{"formula": "AlSiO4H phase Egg", "xc": "r2SCAN meta-GGA", "computed electronic band gap [eV]": 6.90}
{"formula": "full-Heusler TiMn2Si", "xc": "r2SCAN + SOC", "local orbital moment on Mn for spin quantisation along the a axis [μB]": 0.023, "local orbital moment on Ti for spin quantisation along the a axis [μB]": -0.007, "local orbital moment on Si for spin quantisation along the a axis [μB]": 0.003}
{"formula": "lithium copper telluride Li3CuTe2", "sg": "Ibam", "xc": "r2SCAN meta-GGA", "m_e* along a [m0]": 0.56, "electron effective mass along c [m0]": 0.83, "electron mass parallel to the b-axis [m0]": 1.0}
{"formula": "magnesium cobalt rhodium arsenide Mg2CoRhAs2", "sg": "Ibam", "xc": "r2SCAN meta-GGA", "volume per atom [Å³ per atom]": 16.2}
{"formula": "Sc-Ir-Pt compound Sc5IrPt4", "sg": "P4/mmm", "xc": "r2SCAN meta-GGA", "ħω_p [eV]": 6.16, "v_F,rms [×10⁵ m/s]": 7.27, "electrical resistivity times electron MFP [×10⁻¹⁶ Ω m²]": 9.86, "minimum plasma frequency [eV]": 5.51, "maximum plasma frequency [eV]": 6.46, "ρλ product along the best axis [×10⁻¹⁶ Ω m²]": 8.99}
{"formula": "gold rhodium sulfide AuRhS2", "sg": "R-3m", "xc": "r2SCAN meta-GGA", "modulus of rigidity (G) [GPa]": 36.4, "modulus of elasticity in tension [GPa]": 98.8, "Poisson's ratio ν": 0.36, "volumetric mass density [g/cc]": 7.96, "bulk modulus −V(∂P/∂V) [GPa]": 107, "A^U": 2.0}
{"formula": "barium yttrium silver telluride BaYAgTe3", "sg": "P21/m", "xc": "r2SCAN+rVV10", "ratio of bulk to shear moduli (K/G)": 1.84, "longitudinal sound velocity v_L [km s⁻¹]": 3.28, "shear sound velocity [km s⁻¹]": 1.84, "mean sound velocity v_m [km s⁻¹]": 2.05, "T_D [K]": 190, "glass limit of κ_lat [W/mK]": 0.37}
{"formula": "Zr2ZnN", "sg": "Cmcm", "xc": "r2SCAN meta-GGA", "⟨ε_2^inter⟩ (800–2500 nm)": 33}
{"formula": "vanadium cobalt nitride V4Co2N", "sg": "Fd-3m", "xc": "r2SCAN meta-GGA", "elastic stiffness C11 [GPa]": 408, "elastic stiffness C12 [GPa]": 156, "elastic stiffness C44 [GPa]": 121}
{"formula": "rubidium radium fluoride RbRa4F10", "sg": "I4/mmm", "xc": "r2SCAN meta-GGA", "formation enthalpy [eV/atom]": -3.61}
{"formula": "C12H14N2S6", "sg": "P-1", "xc": "r2SCAN+rVV10 shifted to the HSE06 gap", "computed absorption threshold measured from the band-gap energy [eV]": 0.10, "energy at which direct absorption first reaches 10 per micrometre [eV]": 1.86}
{"formula": "cesium sodium scandium phosphide Cs2NaScP2", "sg": "Ibam", "xc": "r2SCAN+rVV10", "hole eff. mass (c direction) [m0]": 0.71, "a-axis hole effective mass [m0]": 1.2, "effective mass of holes in the b direction [m0]": 35}